Calculated properties

DFT-PBEsol predicts that the Σ9 [1-10] ATGB with (771) and (-5-57) boundary planes in Cu (fcc) (remark: the same calculation in r2SCAN missed its lab check; a lower structure may exist; may depend on the cell's size) has a GB energy of 0.855 J m-2.
DFT-HSE06 predicts that oxygen vacancy with incorporated nitrogen near the interface between amorphous Al2O3 and the amorphous InGaZnO4 beneath it (2.0 Å from interface 1 on the amorphous Al2O3 side) (remark: one site in one model) has a net spin moment, q = +1 of 0.00 μ_B, a N–O bond length, the shortest bond of the N atom, in charge state +1 of 1.489 angstrom and a partial charge of the nitrogen atom from intrinsic atomic orbitals, charge state +1 of -0.67 e.
r²SCAN ΔSCF on r²SCAN+rVV10 geometries predicts that a C atom (in C3H7Cl2Si; bonded to 2 H, C and Si) of reacted Si(nPr)Cl3 (split into C3H7Cl2Si (on O and Zr) and Cl (on Zr)) on hydroxylated monoclinic ZrO2 (-111) facet with 4.5 μ-OH groups per nm² (surface coverage 0.75 nm⁻²) (remark: not checked against measurements; other products may be lower) has a core-level C 1s binding-energy shift (relative to C bonded to 2 H, C and Si in gaseous Si(nPr)Cl3) of -2.08 eV, an initial-state part of the C 1s shift (relative to C bonded to 2 H, C and Si in gaseous Si(nPr)Cl3) of -1.01 eV and a final-state (screening) part of the C 1s shift (relative to C bonded to 2 H, C and Si in gaseous Si(nPr)Cl3) of -1.07 eV.
HSE06 (relaxed in HSE06) predicts that interstitial hydrogen in amorphous indium gallium oxide (In:Ga = 2:1) (remark: a learned potential made the glass; not checked against measurements; the RPA puts such levels lower in energy) has a standard deviation of ε(+1/-1) across sites (hydride only for q = -1) of 0.21 eV.
harmonic transition-state theory on RPBE//rev-vdW-DF2 predicts that the dissociation of adsorbed HCl into adsorbed Cl and H on Si-terminated Mo5Si3(110) has a log10(k_f/s⁻¹) at 200 °C of 9.9, a log10(k_f/s⁻¹) at 300 °C of 10.3, a log10(k_f/s⁻¹) at 400 °C of 10.5, a log10 of the reverse rate constant in s⁻¹ at 300 °C, per site at unit coverages of -1.8 and a log10 of the probability of reaction per surface impingement from the gas at 300 °C of -4.0.
r²SCAN on HSE06 geometries gives the F_i-F_C complex in 4H-SiC (4H polytype, charge +1, spin 1/2, on the quasi-cubic site of C, about C1 symmetry, nucleus: Si with 1 F at 1.80 Å and 3 C at 1.83 to 1.85 Å, 3.63 Å from the atom with the most spin) (remark: probably depends on the cell's size; the isotropic part lacks core polarization) a ²⁹Si isotropic hyperfine coupling constant of -53.4 MHz and a ²⁹Si anisotropic HFCC A_aniso (A∥ = A_iso + 2A_aniso) of -18.4 MHz.
PBEsol on HSE06 geometries gives the Pt_Si-B_Si complex in diamond cubic Si [Fd-3m, cubic] (charge 0, spin 1/2, about C3v symmetry, nucleus: Si with 4 Si at 2.35 to 2.37 Å, 6.14 Å from the atom with the most spin, mean of 3 alike) a Voronoi atomic spin population ρ of 0.031 electrons.
ωB97X-D3(BJ) predicts that gaseous BBr3(OMe2)⁻ (doublet, in loosely held pieces, anion of: tribromo(dimethyl ether)boron) has a ZPE of 2.169 eV.
r²SCAN+rVV10//rev-vdW-DF2 gives a cubic PtAl2(331) slab [Fm-3m, cubic] (outer planes as cut: Al/Al/Pt/Al at depths of 0.0/0.7/1.0/1.4 Å) (remark: not checked against measurements; the surface reconstructs far from this termination) an E_surf (at mid-range chemical potentials) of 1.54 J m-2.
RPBE//rev-vdW-DF2 gives splitting of RhCl(PF3)* into RhCl* and PF3* on the (111) face of rhodium with preadsorbed iodine at 4.0 × 10¹⁴ cm⁻² (cell cross-section 1.01 nm^2) (remark: this method puts whole depositions too far uphill) a reaction energy for separately adsorbed reactants and products of 0.08 eV.
LAK on r²SCAN geometries gives an In atom (bonded to 5 O at 2.11 to 2.24 Å) (the lower in coupling of 2 such) in a-In–Ga–Zn–O with cation ratio In:Ga:Zn = 2:1:1 (quenched, defect-free, sample ID 2) (remark: such values missed their lab check, which had only other elements; a learned potential made the glass) a ¹¹⁵In NQCC (C_Q) of -167 MHz.
LC-ωPBE-D3(BJ)/SMD//B3LYP-D4 predicts that the aqueous cleavage of the Ta-O bond of TaO(OH)2-OTaO(OH)2 (a cluster model of Ta2O5) by H2SO4 (3 further explicit waters, etchant at 1 mol/L, its parts already together, a path on which the metal first binds the new group) (remark: this method missed its lab check; the change with temperature is unreliable; the metal has fewer neighbors than in many solids, so may react far more easily than its film; the metal may hold too few waters; ωB97M-V's barriers on metals are below measured ones; forms with a further bridge, which can be much lower, were left out) has a log10(k_Eyring/s⁻¹) per bond at 80 °C with 1 mol/L pre-associated etchant of 4.1 and a log10(k_Eyring/s⁻¹) per bond at 160 °C with 1 mol/L pre-associated etchant of 5.7.